Calculated properties

According to r²SCAN, a (001)-oriented F<sub>6</sub>SnSr surface (Fm-3m) (13.1 Å thick film) has an electron affinity χ of 3.27 eV.

At the HSE level, a (010) surface slab of Al<sub>2</sub>As<sub>3</sub>B (about 11 Å thick, orientation given in the ordered crystal's axes, with phosphorus in place of the outermost arsenic) shows an electron affinity χ of 3.81 eV.

According to optPBE-vdW, a 2D form of Hf<sub>2</sub>S<sub>4</sub>Se<sub>2</sub>Ti (C2/m) (2-layer slab) has an electron affinity χ of 5.62 eV.

According to GGA-PBEsol, a (010)-oriented CuRb<sub>2</sub>S<sub>4</sub>V surface (Fddd) (6.6 Å thick film) has an electron affinity χ of 3.03 eV.

At the MVS level, a (11-20)-oriented As<sub>2</sub>B<sub>4</sub>PSb surface (R3m) (3.4 Å thick film) shows an electron affinity χ of 4.05 eV.

According to r²SCAN, a (11-20)-oriented BiGaO<sub>6</sub>Te surface (P312) (10.4 Å thick film) has an electron affinity χ of 4.74 eV.

According to HSE, the (11-20) surface of YPdAs (P63mc) (6.4 Å film) (remark: doubtful: this k-mesh is coarse for a metal) has an electron affinity χ of 3.85 eV.

At the DFT-LDA level, a (010)-oriented Cd<sub>3</sub>S<sub>2</sub>Te surface (Fdd2) (12.8 Å thick film) shows an electron affinity χ of 4.60 eV.

According to r²SCAN, a (100)-oriented FrRb<sub>2</sub>TaTe<sub>4</sub> surface (I-42m) (8.7 Å thick film) has an electron affinity χ of 3.27 eV.

At the HSE level, a (001)-oriented Br<sub>4</sub>Cu<sub>2</sub>KLi surface (I222) (4.2 Å thick film) shows an electron affinity χ of 2.31 eV.

At the HISS level, a 2D form of CrCu<sub>2</sub>Se<sub>4</sub> shows an electron affinity χ of 4.37 eV.

At the r²SCAN+rVV10 level, a neutral Vac<sub>Br</sub> center in a sheet of BrHSZr (cell size N<sub>atoms</sub> = 48) (remark: doubtful) shows an electron affinity χ of 5.53 eV.